Computed values

transition-state theory on HSE06-D3(BJ)//r2SCAN+rVV10 gives bis(ethylcyclopentadienyl)ruthenium adsorbed on a full inhibitor layer of butanoic acid (bound by nPrCOOH + OH* → C4H7O2* + H2O; 3.4 per nm²) on amorphous SiO<sub>2</sub> surface bearing 4.1 OH groups per nm² (1.45 nm² cell) (remark: not checked against measurements; one patch of a glass that a learned potential made; the slab has a lower form; with estimated vibrations) an Arrhenius desorption activation energy of the intact molecule at 250 °C of 0.79 eV, a log10(k<sub>des</sub>/s⁻¹) for molecular desorption at 150 °C of 8.9, a log10(k<sub>des</sub>/s⁻¹) for molecular desorption at 250 °C of 10.7 and a log10(k<sub>des</sub>/s⁻¹) for molecular desorption at 350 °C of 11.9. r2SCAN+rVV10//rev-vdW-DF2 gives the reaction AlH3(N(CH3)3)(g) + 1/2 [RhCl3]2(g) → RhAl(s) + N(CH3)3(g) + 3 HCl(g) (remark: this method missed its lab check, putting depositions too far uphill) a ΔE<sub>el</sub> for the reaction of -3.91 eV, a Gibbs reaction energy at 200 °C, all gases at 1 bar each of -5.38 eV, a Gibbs reaction energy at 300 °C, all gases at 1 bar each of -5.68 eV and a Gibbs reaction energy at 400 °C, all gases at 1 bar each of -5.97 eV. PBEsol gives a single adsorbed Rh atom on Rh(111) surface-alloyed with In to 25% of the top layer (remark: the added element's arrangement is assumed) an adatom–Rh bond length (shortest) at the most stable site of 2.49 Å, an adsorption height at the most stable site, measured from the clean surface's topmost atom of 1.46 Å, a q<sub>Bader</sub> at the most stable adsorption site of -0.09 e and an adatom spin moment magnitude (Hirshfeld) at the preferred adsorption site of 0.00 μB. rev-vdW-DF2 predicts that an adlayer of Cp on Al/Co-terminated CoAl(110) (0.91 nm² cell) (remark: not checked against measurements) has a mean formation energy per adsorbate at 1.1 per nm², against CH<sub>4</sub>(g) and H<sub>2</sub>(g) of 4.64 eV, a mean formation energy per adsorbate at 2.2 per nm², against CH<sub>4</sub>(g) and H<sub>2</sub>(g) of 4.61 eV, a mean formation energy per adsorbate at 3.3 per nm², against CH<sub>4</sub>(g) and H<sub>2</sub>(g) of 4.96 eV and a mean formation energy per adsorbate at 4.4 per nm², against CH<sub>4</sub>(g) and H<sub>2</sub>(g) of 5.07 eV.